- CaAlSiO4F in C2/c, B on Si's site, in the growth that favours it most: r2SCAN with HSE06 band edges (remark: further charges may be stable) formation energy with the Fermi level at midgap 0.79 eV
- dilithium cyanamide in I4/mmm, tetragonal, substitutional Cu impurity at the Li site (CuLi), in the growth regime where the defect forms most readily: r2SCAN with HSE06 band edges formation energy with the Fermi level at midgap 1.93 eV
- HgBeSe2 in Pna2_1, orthorhombic, substitutional N impurity at the Se site (NSe), 4a (0.05, 0.6, 0.67), allowed μi giving the lowest defect ΔHf: r2SCAN with HSE06 band edges formation energy with the Fermi level at midgap 2.42 eV
- Cu6As4S9 in P1, Cu vacancy, site 1a at 0 0 0, in the growth that favours it most: r2SCAN with HSE06 band edges formation energy with the Fermi level at midgap -0.01 eV
- CdInAsS in R3m, rhombohedral, substitutional Mg impurity at the In site (MgIn), in the growth regime where the defect forms most readily: r2SCAN+rVV10 with HSE06 band edges formation energy with the Fermi level at midgap 1.22 eV
- actinium(III) chloride in P6_3/m, hexagonal, interstitial Cl (Cl_i), in the growth regime where the defect forms most readily: r2SCAN+rVV10 with HSE06 band edges (remark: further charges may be stable) formation energy with the Fermi level at midgap 2.40 eV
- chalcopyrite cadmium tin diarsenide in I-42d, tetragonal, interstitial As (As_i), in the growth regime where the defect forms most readily: r2SCAN+rVV10 with HSE06 band edges formation energy with the Fermi level at midgap 2.03 eV
- MgHgSe2 in P-4m2, tetragonal, Mg on the Hg site (MgHg), in the growth regime where the defect forms most readily: r2SCAN+rVV10 with HSE06 band edges formation energy with the Fermi level at midgap -0.05 eV